C₁₀H₅ClO₃ (space group No. 2) by r2SCAN+rVV10 → mean atoms-in-molecules (AIM) basin volume for C 9.1 Å3, mean atoms-in-molecules (AIM) basin volume for H 5.7 Å3, mean atoms-in-molecules (AIM) basin volume for O 16.5 Å3, mean atoms-in-molecules (AIM) basin volume for Cl 29.7 Å3
Bi₃MnO₆ (space group No. 36) by r2SCAN+U → ΔH_f -1.46 eV per atom
C₅H₃N₃O₅ (space group No. 33) by r2SCAN+rVV10 → ΔH_f -0.23 eV per atom
TcC₄H₆S₄ (space group No. 12) by r2SCAN+rVV10 → technetium electric field gradient (V_zz) 12.6 ×10²¹ V/m², technetium electric field gradient (EFG) asymmetry parameter 0.69, absolute value of eQV_zz/h at the technetium nucleus 39.4 MHz, highest nuclear quadrupole resonance frequency of technetium 6.30 MHz
BaCa₂Si₂ (space group No. 11) by r2SCAN meta-GGA → mean atoms-in-molecules (AIM) basin volume for Ba 31.9 Å3, mean atoms-in-molecules (AIM) basin volume for Ca 16.1 Å3, mean atoms-in-molecules (AIM) basin volume for Si 43.3 Å3
LaB₂C₂ (space group No. 127) by r2SCAN meta-GGA → imaginary dielectric function ε_2 (interband only) at 3 eV 5.3, imaginary dielectric function ε_2 (interband only) at 5 eV 5.7
beta-BiFeO₃ (space group No. 62) by HSE06 hybrid DFT → calculated band gap 2.93 eV
NaCu₃F₇ (space group No. 15) by r2SCAN+U → shortest Cu–F bond length 1.86 angstrom, shortest Na–F bond length 2.35 angstrom
Cs₂UI₅Cl (space group No. 107) by r2SCAN+U shifted to the HSE06 gap → n_⊥c (λ = 589 nm) 1.95, refractive index n in the crystallographic c direction at λ = 589 nm 1.93
quadruple perovskite ErCu₃Fe₄O₁₂ by r2SCAN+U → shortest Cu–O bond length 1.87 angstrom, shortest Fe–O bond length 1.99 angstrom, shortest Er–O bond length 2.56 angstrom
Nb12Sn3Bi (space group Pmmm) by r2SCAN meta-GGA → PDOS(E_F) of niobium 4d orbitals per eV per atom of Nb 1.49, PDOS(E_F) of tin 5s orbitals per eV per atom of Sn 0.034, PDOS(E_F) of tin 5p orbitals per eV per atom of Sn 0.32, PDOS(E_F) of bismuth 6s orbitals per eV per atom of Bi 0.030, PDOS(E_F) of bismuth 6p orbitals per eV per atom of Bi 0.18
half-Heusler LiInGe (space group F-43m) by r2SCAN meta-GGA → imaginary dielectric function ε_2 (interband only) at 3 eV 20, imaginary dielectric function ε_2 (interband only) at 5 eV 6.5